Computed values

hydroxylated monoclinic HfO2(-111), with 2.3 terminal OH, 2.3 bridging OH and 2.3 H2O per nm², surface O atom (bonded to 2 Hf, and to C of the adsorbate; 1.0 Å below the adsorbate-free surface's top heavy atom) beside intact adsorbed hexafluoroacetylacetone (enol), coverage 0.76 per nm²
functional: HSE06 ΔSCF on r2SCAN+rVV10 geometries
remark: its lab check passed, but had no case like this; at best metastable, as a reacted form is lower; a bond of the surface opens
BE(O 1s) relative to E_vac of the surface prior to adsorption (single-line experimental calibration): 536.26 eV
EB(O 1s) − EB(substrate O 1s): 1.53 eV

(101) face of alpha-cristobalite SiO2 carrying 4.9 hydroxyls per square nanometre as single silanols, surface O atom (bonded to Si, and to Si of the adsorbate; 0.1 Å above the adsorbate-free surface's top heavy atom) beside the adsorbed product of the step O-SiHCl2* + O3 → O-SiCl2(OOOH)* (earlier: SiHCl3 binds at O-H and loses Cl as HCl), coverage 0.61 per nm²
functional: r2SCAN ΔSCF on r2SCAN+rVV10 geometries
remark: its lab check passed, but had no case like this; the product may have lower forms
BE(O 1s) relative to E_vac of the surface prior to adsorption (single-line experimental calibration): 538.33 eV
EB(O 1s) − EB(substrate O 1s): 0.35 eV
O 1s initial-state shift vs. the substrate line: 0.38 eV
O 1s XPS shift due to final-state effects, measured from the substrate's own peak: -0.03 eV